- rhombohedral ScYN2 (#160): GGA-PBEsol electron effective mass m* 0.90 m_0
- PbFCl-type BaFCl: r²SCAN electron effective mass m* 0.55 m_0
- trigonal CaZn2P2 (#164), under uniaxial strain of -2% in the [0001] direction: LDA (VWN) electron effective mass m* 0.32 m_0
- ZnTe (F-43m), -1.5% biaxial strain in the (110) plane, other dimensions held: GGA-PBEsol electron effective mass m* 0.09 m_0; vs measured: unstrained ZnTe (cubic, F-43m): electron mass 0.122 m_e